NiP4O11 [P2_1/c], V(P)^{×}, 4e site (0.33, 0.63, 0.04), under P-rich conditions / r2SCAN+U / unrelaxed formation energy: 14.86 eV / change of net moment: -3 μB
Ba3Sc4O9 [R-3m], neutral Ba vacancy, site 6c at 0 0 0.42, Ba-rich / r²SCAN / unrelaxed formation energy: 9.21 eV
cubic perovskite LaCuO3, V(Cu)^{×}, in the copper-rich limit / r²SCAN (remark: Another defect let the crystal relax to a form that is 16 meV per atom lower, so the crystal is unstable at 0 K, and these numbers are for the undistorted form) / unrelaxed formation energy: 4.67 eV
Ti2AlN MAX phase, V(Al)^{×}, in the aluminum-rich limit / r²SCAN / unrelaxed formation energy: 3.31 eV
iridium germanide (IrGe4) [P3_121], V(Ge)^{×}, 3b site at (0.07, 0, 5/6), in the Ge-rich limit / r²SCAN / unrelaxed formation energy: 1.19 eV / change of net moment: 0.0 μB
titanium gallium carbide (Ti10Ga6C) [P-31m], V(C)^{×}, in the carbon-rich limit / r²SCAN / unrelaxed formation energy: 2.61 eV / change of net moment: 0.0 μB
Sr2InTaO6 [P21/c], neutral Sr vacancy, Sr-rich / r²SCAN / unrelaxed formation energy: 10.89 eV / change of net moment: 2 μB
α-MoGe2, V(Ge)^{×}, Wyckoff 4c, x = 0.14, y = 0.25, z = 0.46, germanium-rich / r²SCAN / unrelaxed formation energy: 2.95 eV / change of net moment: 0.0 μB
zirconium tantalum nitride (Zr4TaN4) [I4/m], V(N)^{×}, in the nitrogen-rich limit / r²SCAN / unrelaxed formation energy: 4.00 eV / change of net moment: 0.0 μB
Fe5Si2B [I4/mcm], neutral Si vacancy, Si-rich / r²SCAN (remark: ends as Fe on Si's site beside a vacancy of Fe) / unrelaxed formation energy: 2.60 eV / change of net moment: 1.7 μB
TeSe [P1], V(Te)^{×}, Wyckoff position 1a at (0, 0, 0), Te-rich limit / r2SCAN+rVV10 / unrelaxed formation energy: 1.59 eV / change of net moment: 0.0 μB
Ti3O [P312], neutral Ti vacancy, site 6l at 0.33 0.01 0.58, Ti-rich / r²SCAN / unrelaxed formation energy: 3.18 eV / change of net moment: 0.2 μB